Simulation summary

Pb2TeS (R-3m), Se substituting for S, under -1.5% of biaxial strain in the (0001) plane ({111} on the underlying cubic axes), 1 in 7 by PBE -> cell parameter a 4.371 angstrom, unit cell dimension c 22.26 angstrom, average bond length at the dopant site (6 nearest neighbors) 3.089 angstrom, ΔV/V (per-atom volumes) 0.497 %
LiAgSe (P21) by PBEsol -> cell parameter a 4.105 angstrom, b lattice parameter 7.865 angstrom, unit cell dimension c 6.751 angstrom
hexagonal Ga2AlP3 (P6_3mc, #186) by PBEsol -> cell parameter a 3.840 angstrom, unit cell dimension c 18.99 angstrom
monoclinic In3Al3AsSb5 (Pm, #6) by PBEsol -> cell parameter a 7.644 angstrom, b lattice parameter 4.445 angstrom, unit cell dimension c 10.84 angstrom
rhombohedral Li2NbSbO6 (R3, #146), Ni substituting for Li (Ni_Li) (6-fold site), 1 out of 8 by PBE -> cell parameter a 5.197 angstrom, unit cell dimension c 13.90 angstrom, average bond length at the dopant site (6 nearest neighbors) 2.088 angstrom, ΔV/V (per-atom volumes) 1.127 %
PtNi3GeSi3 (Pm), Pd substituting for Ni (next to 2 Ge, 4 Ni and 4 Si), 8.33% Pd by PBEsol -> cell parameter a 5.276 angstrom, b lattice parameter 3.459 angstrom, unit cell dimension c 5.754 angstrom, average bond length at the dopant site (10 nearest neighbors) 2.575 angstrom, ΔV/V (per-atom volumes) 1.408 %
W2TiVO8 (Immm) by PBE (remark: not the ground state) -> cell parameter a 5.761 angstrom, b lattice parameter 6.646 angstrom, unit cell dimension c 6.859 angstrom
Sn3N4 (I41/amd), Sb substituting for Sn (4-fold site), 1 in 12 by r2SCAN -> cell parameter a 6.424 angstrom, unit cell dimension c 9.076 angstrom, average bond length at the dopant site (4 nearest neighbors) 2.119 angstrom, ΔV/V (per-atom volumes) 1.208 %